Calculations on a neutral native P interstitial (P_i) in P in Cmce (48 atoms per supercell) with PBE+D3(BJ) yield a largest displacement magnitude among host-lattice atoms of 0.398 Å. Calculations on the neutral H interstitial (H_i) in CaN2 in I4/mmm (24 atoms per supercell) with r2SCAN meta-GGA yield a largest displacement magnitude among host-lattice atoms of 0.158 Å. Calculations on a neutral native Ni interstitial (Ni_i) in Mg3Ni20B6 in Fm-3m (29 atoms per supercell) with DFT (PBEsol) yield a largest displacement magnitude among host-lattice atoms of 0.132 Å. Calculations on a neutral H interstitial in InAl3N4 in Cm (32-atom cell) with DFT (PBEsol) yield a largest displacement magnitude among host-lattice atoms of 0.832 Å. Calculations on the neutral H interstitial (H_i) in rock salt BaSe in Fm-3m (32 atoms per supercell) with DFT (PBEsol) yield a largest displacement magnitude among host-lattice atoms of 0.059 Å. With r2SCAN meta-GGA, we obtain for neutral Sn on the Si site (SnSi) (site 7 of 7) in ordered Sn0.5Si3.5GeC3 in Pm (32 atoms per supercell) a largest displacement magnitude among host-lattice atoms of 0.211 Å. Calculations on a neutral native In interstitial (In_i) in ScIn2AlO6 in Cm (30 atoms per supercell) with DFT (PBE) yield a largest displacement magnitude among host-lattice atoms of 0.920 Å. With DFT (PBE), we obtain for a neutral native Cu interstitial (Cu_i) in CuAlSnO4 in Imma (28 atoms per supercell) a largest displacement magnitude among host-lattice atoms of 0.505 Å. With PBE+D3(BJ), we obtain for the neutral F interstitial (F_i) in ordered WS0.5Se1.5 in P-6m2 (36 atoms per supercell) a largest displacement magnitude among host-lattice atoms of 0.181 Å. With DFT (PBEsol), we obtain for a neutral S interstitial in Mg3ZnS2Te2 in Cmm2 (32-atom cell) a largest displacement magnitude among host-lattice atoms of 1.910 Å. With r2SCAN meta-GGA, we obtain for a neutral Tl-site vacancy (VTl) in Ni2TlS2 in I4/mmm (25 atoms per supercell) a largest displacement magnitude among host-lattice atoms of 0.182 Å. With DFT (PBEsol), we obtain for the neutral O interstitial (O_i) in Mg3S2Se in I-4m2 (30 atoms per supercell) a largest displacement magnitude among host-lattice atoms of 0.730 Å. Calculations on the neutral N interstitial (N_i) in Mo2AlC MAX phase in P63/mmc (32 atoms per supercell) with DFT (PBE) yield a largest displacement magnitude among host-lattice atoms of 0.130 Å. With DFT (PBEsol), we obtain for the neutral H interstitial (H_i) in MoGeSi in Pnma (24 atoms per supercell) a largest displacement magnitude among host-lattice atoms of 0.191 Å. With r2SCAN meta-GGA, we obtain for the neutral H interstitial (H_i) in C15 TaV2 (24 atoms per supercell) a largest displacement magnitude among host-lattice atoms of 0.064 Å. Calculations on a neutral Ti-site vacancy (VTi) in BaTi2Sb2S in P4/mmm (24 atoms per supercell) with DFT (PBEsol) yield a largest displacement magnitude among host-lattice atoms of 0.074 Å.